Simulation summary

alpha-GeTe (R3m), Ni on Ge's site | DD-RSH-CAM | d$_{min}$(Ni–Te), q = 0 2.76 angstrom | Δr(Ni) from the lattice site, q = 0 0.04 angstrom